DFT-PBEsol predicts that SnSi₅ (P2₁/m, No. 11) ((001) in-plane biaxial strain of +2%) (remark: doubtful: the gap is so narrow that the bands may be inverted) has an orientationally averaged effective hole mass (harmonic average) of 0.227 m_e.
GFN1-xTB (tight binding) predicts that NbW₃S₂Se₆ (Cm, No. 8) ((001) in-plane biaxial strain of +0.8%) has a volume of 18 A^3/atom.
AM05 predicts that CuZnO₂ (P3m1, No. 156) has an electronic DOS in a window of about ±0.2 eV centered on the Fermi energy of 0.640 states/eV per atom and a mean Fermi velocity ⟨v_F⟩ of 2.219 10⁵ m/s.
DFT-PBEsol gives ScVC₂ (R3̄m, No. 166) ((0001) in-plane biaxial strain of +1.5%) a theoretical energy band gap of 0.0 eV.
DFT (LDA) gives a freestanding sheet of TiSSe (fixed MoSSe cell) an E_vac − E_F of 5.9 eV.
DFT-PBEsol predicts that ordered CdS₀.₈Se₀.₂ (Cm, No. 8) has an electron effective mass of 0.10 m_e.
HSE06@PBE gives a freestanding sheet of SnSSe (remark: doubtful) a VBM depth below vacuum of 6.4 eV.
PBE+D3(BJ) predicts that HfSiS (P4/nmm, No. 129) (remark: without LO-TO splitting) has a highest-frequency Γ mode without LO–TO splitting of 379 cm-1.